BaY2S4 (Pnma)
functional: an optimally tuned hybrid with spin-orbit coupling
calculated band gap: 3.29 eV